Calculated properties

magnesium tin oxide (Mg$_{6}$SnO$_{8}$) (Fm$\bar{3}$m) (-0.75% isotropic strain within the (001) plane) was studied in GGA-PBEsol, where its V/N equals 10.3 Å³/atom.